Calculated properties

We ran PBEsol+SOC on FeS (P-6m2) (at 12 GPa) (remark: not the ground state) and found that its electronic density of states near the Fermi level (within about 0.2 eV) is 0.957 states/eV per atom, its highest spin magnetic moment among all atomic sites is 1.776 μB and its maximum absolute local orbital moment is 0.039 μB. As measured, FeS (hexagonal) at ambient pressure has an ordered moment of 4 μB (for Fe, neutron diffraction).
We ran HISS on Sc2CdGa2 (#127) and found that its electronic density of states near the Fermi level (within about 0.2 eV) is 0.431 states/eV per atom.